Simulation summary

Calculations on the complex formed by interstitial Cu and In incorporated on the Hf sublattice in monoclinic hafnium(IV) oxide (P2$_{1}$/c, No. 14) (charge +1, spin 1/2, about C1 symmetry, nucleus: Hf with 7 O at 2.04 to 2.25 Å, 3.78 Å from the atom with the most spin) with r2SCAN on HSE06 geometries yield a ∫(ρ↑ − ρ↓) dV over the atom's Voronoi cell of 0.003 electrons.

With DFT-HSE06, we obtain for the complex formed by vanadium incorporated on the Si sublattice and P incorporated on the Si sublattice in 4H-carborundum (4H polytype, charge +1, spin 1/2, on the quasi-cubic site of Si and the quasi-cubic site of Si, about C1 symmetry, nucleus: Si with 4 C at 1.88 to 1.89 Å, 3.06 Å from the atom with the most spin) a ∫(ρ↑ − ρ↓) dV over the atom's Voronoi cell of 0.009 electrons, a PAW-sphere s spin population of the atom of 0.003 electrons and a l = 1 component of the spin population in the atom's PAW sphere of 0.005 electrons.